{"formula": "Au₂Sn", "sg": "I4/mmm, no. 139", "case": "(101) facet, 10.2 Å thick", "xc": "HSE06", "remark": "doubtful: it includes the strain energy of another functional's geometry", "surface energy [J/m²]": 0.67}
{"formula": "CaYPt₂", "sg": "P4/mmm, no. 123", "case": "(110) facet, 9.8 Å thick", "xc": "r²SCAN+SOC", "calculated bandgap energy [eV]": 0.00}
{"formula": "VSnS4", "sg": "Pmn21", "case": "sheet, 2 layers", "xc": "r²SCAN+D3(BJ)", "nearest-neighbor distance averaged over all atoms [Å]": 2.411, "thickness between the outermost atoms [Å]": 8.686, "mean interlayer spacing ⟨d⟩ [Å]": 5.782}
{"formula": "In₅Al₂As₄Sb₃", "sg": "Cm, no. 8", "xc": "PBEsol", "calculated E_LUMO − E_HOMO [eV]": 0.000}
{"formula": "AsNbO₄", "sg": "P-1, no. 2", "case": "point defect Cuᵢ⁰, 36-atom supercell", "xc": "r²SCAN+D3(BJ)", "largest local spin magnetic moment μ_spin [Bohr magnetons]": 0.181}
{"formula": "HfZrSSe₃", "sg": "P-3m1, no. 164", "case": "point defect Sc_Hf, site fraction 1/8", "xc": "HSE06+D3(BJ)", "calculated largest Eg near the Fermi energy [eV]": 0.887, "calculated E_LUMO − E_HOMO [eV]": 0.000}
{"formula": "BaCu₂P₂", "sg": "I4/mmm, no. 139", "xc": "MACE-MPA-0 (machine-learned potential)", "GH [GPa]": 27.81, "VRH Young's modulus [GPa]": 71.85, "c11 [GPa]": 134.5, "c12 [GPa]": 8.21, "c13 [GPa]": 44.94, "c33 [GPa]": 64.76}
{"formula": "Nb₅Se₄", "sg": "I4/m, no. 87", "case": "point defect Pb_Nb (7-fold site), site fraction 1/15", "xc": "r²SCAN+SOC", "remark": "doubtful: it includes the strain energy of another functional's geometry", "substitution energy E_sub [eV]": 3.33}
{"formula": "IrCuZnGa", "case": "(100) surface slab, ≈10-Å-thick layer", "xc": "PBEsol", "mean density of states in a window of roughly ±0.2 eV centred on EF [states/eV per atom]": 0.358}
{"formula": "Hf2Sn2S7Se", "sg": "P3m1", "xc": "RS-DDH", "calculated largest Eg near the Fermi energy [eV]": 1.571, "calculated E_LUMO − E_HOMO [eV]": 1.571}
{"formula": "Pb₂FeNbO₆", "sg": "Amm2, no. 38", "case": "point defect v_O⁰ (next to 2 Fe), 30-atom supercell", "xc": "r²SCAN", "remark": "not the ground state", "mean density of states in a window of roughly ±0.4 eV centred on EF [states/eV per atom]": 0.158, "spin polarisation near the Fermi level [%]": -81.14, "net spin magnetization integrated over the cell [Bohr magnetons]": 12.99, "largest local spin magnetic moment μ_spin [Bohr magnetons]": 4.019}
{"formula": "W₂IrPt", "sg": "P4/mmm, no. 123", "case": "(110) facet, 3.9 Å thick", "xc": "r²SCAN+rVV10+SOC", "calculated bandgap energy [eV]": 0.00}
{"formula": "ZrTiZnGa", "sg": "I-4m2, no. 119", "case": "point defect Li_Ga, 20% Li doping", "xc": "PBEsol", "mean density of states in a window of roughly ±0.4 eV centred on EF [states/eV per atom]": 0.801}
{"formula": "Sc₃Pd₇", "sg": "C2/m, no. 12", "case": "(100) facet, 14.1 Å thick", "xc": "HSE06", "work function Φ [eV]": 3.70}
{"formula": "BaCaSn", "sg": "Pnma, no. 62", "xc": "MS1", "calculated direct band gap [eV]": 0.469}
{"formula": "Cu3Au-type Ni₃In", "xc": "PBEsol", "total magnetic moment per atom [μB per atom]": 0.17}